Calculated properties

According to r²SCAN, a single O atom inserted into amorphous NbN (single-cell value, site of lowest energy, neighbors Nb (2.16 Å), Nb (2.20 Å), Nb (2.25 Å), Nb (2.33 Å)) (remark: a learned potential made the glass) has a ν_min of the three O modes (host fixed) of 289 cm-1, a middle of the three O normal-mode frequencies in a rigid host of 384 cm-1 and an O vibrational frequency (frozen host, highest of three modes) of 475 cm-1.

At the r²SCAN level, a single O atom inserted into amorphous Ni50Ta50 (in one cell, at the highest saddle of the easiest endless path, with nearby atoms Ni 1.87, Ta 2.01, Ta 2.05, Ta 2.12 Å away) (remark: a learned potential made the glass; no mode is imaginary here, as the unstable one also moves the host) shows a ν_min of the three O modes (host fixed) of 265 cm-1, a middle of the three O normal-mode frequencies in a rigid host of 406 cm-1 and an O vibrational frequency (frozen host, highest of three modes) of 607 cm-1.

At the rev-vdW-DF2 level, the transition state for O diffusion into Ir(111) (the weakest-bound atom of a 15.5 O atoms/nm² adlayer (9 per cell), others kept on the surface, between its most stable site within 2.15 Å below the surface and that 2.15–4.3 Å deep) (remark: the saddle leads to a state with a displaced host atom) shows a lower of the two O vibrational frequencies perpendicular to the path (host atoms fixed) of 655 cm-1 and a higher frequency of the two O modes orthogonal to the reaction coordinate in a rigid host of 833 cm-1.

According to r²SCAN, a single O atom inserted into amorphous WN (single-cell value, site of lowest energy, neighbors W (2.05 Å), W (2.05 Å), W (2.15 Å), W (2.21 Å)) (remark: a learned potential made the glass) has a ν_min of the three O modes (host fixed) of 323 cm-1, a middle of the three O normal-mode frequencies in a rigid host of 498 cm-1 and an O vibrational frequency (frozen host, highest of three modes) of 606 cm-1.